Calculated properties

With DFT-HSE06, we obtain for LiCaLuF6 (P3) (+0.8% uniaxial strain along [1-100]) a theoretical band gap Eg of 10.2 eV.